Computed values

[r2SCAN] Hf2TaRh (P4/mmm): plasma frequency = 4.76 eV, RMS Fermi velocity = 4.82 ×10⁵ m/s, ρλ = 11.2 ×10⁻¹⁶ Ω m², smallest principal plasma frequency = 2.98 eV, maximum plasma frequency = 5.43 eV, ρλ along the most favorable axis = 8.81 ×10⁻¹⁶ Ω m²
[r2SCAN] Ca2Cu2Ga3 (C2/m): plasma frequency = 4.62 eV, RMS Fermi velocity = 6.55 ×10⁵ m/s, ρλ = 16.7 ×10⁻¹⁶ Ω m², smallest principal plasma frequency = 3.93 eV, maximum plasma frequency = 5.18 eV, ρλ along the most favorable axis = 13.4 ×10⁻¹⁶ Ω m²
[r2SCAN] RuZn3 (Pm-3m): plasma frequency = 4.87 eV, RMS Fermi velocity = 6.06 ×10⁵ m/s, ρλ = 13.0 ×10⁻¹⁶ Ω m²
[r2SCAN] NSb2Zr6 (C2/m): plasma frequency = 2.78 eV, RMS Fermi velocity = 3.40 ×10⁵ m/s, ρλ = 22.5 ×10⁻¹⁶ Ω m², smallest principal plasma frequency = 1.89 eV, maximum plasma frequency = 3.70 eV, ρλ along the most favorable axis = 13.1 ×10⁻¹⁶ Ω m²
[r2SCAN] AsDyORu (P4/nmm): plasma frequency = 2.83 eV, RMS Fermi velocity = 4.63 ×10⁵ m/s, ρλ = 29.4 ×10⁻¹⁶ Ω m², smallest principal plasma frequency = 0.42 eV, maximum plasma frequency = 3.45 eV, ρλ along the most favorable axis = 19.8 ×10⁻¹⁶ Ω m²
[r2SCAN] scandium monogermanide (I4_1/amd): plasma frequency = 2.95 eV, RMS Fermi velocity = 2.87 ×10⁵ m/s, ρλ = 18.0 ×10⁻¹⁶ Ω m², smallest principal plasma frequency = 2.15 eV, maximum plasma frequency = 3.28 eV, ρλ along the most favorable axis = 14.6 ×10⁻¹⁶ Ω m²
[r2SCAN+rVV10] La3SSb2 (Immm): plasma frequency = 3.29 eV, RMS Fermi velocity = 6.17 ×10⁵ m/s, ρλ = 28.5 ×10⁻¹⁶ Ω m², smallest principal plasma frequency = 3.19 eV, maximum plasma frequency = 3.47 eV, ρλ along the most favorable axis = 26.6 ×10⁻¹⁶ Ω m²
[r2SCAN] Ag2La3Mg7 (R-3m): plasma frequency = 3.25 eV, RMS Fermi velocity = 3.63 ×10⁵ m/s, ρλ = 17.9 ×10⁻¹⁶ Ω m², smallest principal plasma frequency = 3.13 eV, maximum plasma frequency = 3.47 eV, ρλ along the most favorable axis = 16.7 ×10⁻¹⁶ Ω m²
[r2SCAN] Au4BiGe3Sr2 (P-4m2): plasma frequency = 4.20 eV, RMS Fermi velocity = 6.62 ×10⁵ m/s, ρλ = 19.7 ×10⁻¹⁶ Ω m², smallest principal plasma frequency = 3.91 eV, maximum plasma frequency = 4.34 eV, ρλ along the most favorable axis = 17.8 ×10⁻¹⁶ Ω m²
[r2SCAN+U] V3F10 (Pmma): plasma frequency = 1.08 eV, RMS Fermi velocity = 1.51 ×10⁵ m/s, ρλ = 67.2 ×10⁻¹⁶ Ω m², smallest principal plasma frequency = 0.18 eV, maximum plasma frequency = 1.61 eV, ρλ along the most favorable axis = 31.7 ×10⁻¹⁶ Ω m²
[r2SCAN] Sr2Ag4Sn3Ge (P-4m2): plasma frequency = 5.04 eV, RMS Fermi velocity = 7.70 ×10⁵ m/s, ρλ = 15.4 ×10⁻¹⁶ Ω m², smallest principal plasma frequency = 4.33 eV, maximum plasma frequency = 5.37 eV, ρλ along the most favorable axis = 13.5 ×10⁻¹⁶ Ω m²
[r2SCAN] ordered V3In0.25Al0.75 (Pmmm): plasma frequency = 1.81 eV, RMS Fermi velocity = 1.50 ×10⁵ m/s, ρλ = 24.6 ×10⁻¹⁶ Ω m², smallest principal plasma frequency = 1.78 eV, maximum plasma frequency = 1.86 eV, ρλ along the most favorable axis = 23.7 ×10⁻¹⁶ Ω m²